Calculated properties

PET-MAD (a learned potential) gives Si hopping along Si³⁺-Si³⁺-O at a Si(110)/SiO2 interface, model H (entry 10: Si-Si 2.32 Å, Si-O-Si 122°) a formation energy (reference: atom in c-Si) of 3.72 eV and an E$_{final}$ − E$_{initial}$ for the jump of 0.195 eV.